Computed values

At the PBE level, Zn2STe (P-4m2) (-0.75% biaxial strain in the (110) plane) shows a hole mass (harmonic mean over directions) of 0.232 m_e, an energy relative to the unstrained cell of 0.711 meV/atom and a mean in-plane stress, positive in tension of -0.541 GPa.

At the r2SCAN level, Hf2SrBaO6 (Imm2, #44) (shear strain of +2.25% between the [100] and [010] directions) (remark: doubtful) shows a hole mass (harmonic mean over directions) of 2.136 m_e.

At the optB88-vdW level, AlB3N4 (Pmm2) shows a hole mass (harmonic mean over directions) of 1.177 m_e.

According to PBEsol, PZT 50/50 (P4/mmm, #123) (under 5 GPa) has a hole mass (harmonic mean over directions) of 0.409 m_e.

At the rVV10 level, HfAl2SrO6 (R32, #155) (under 4 GPa) (remark: doubtful) shows a hole mass (harmonic mean over directions) of 1.965 m_e.

According to LDA, CsYCdSe3 (Cmcm) (+1.2% shear strain between [010] and [001]) has a hole mass (harmonic mean over directions) of 0.416 m_e, an energy relative to the unstrained cell of 0.154 meV/atom and a shear stress of 0.144 GPa.

According to PBE+D3, rubidium hexafluoroarsenate (R-3, #148) (-2.4% axial strain in the [0001] direction) (remark: doubtful: this method may have relaxed the cell to another structure than the given one) has a hole mass (harmonic mean over directions) of 4.149 m_e, an energy relative to the unstrained cell of 1.022 meV/atom and a uniaxial stress, positive in tension of -0.911 GPa.

According to WC, CdK2SiSe4 (I-4, #82) has a hole mass (harmonic mean over directions) of 1.655 m_e.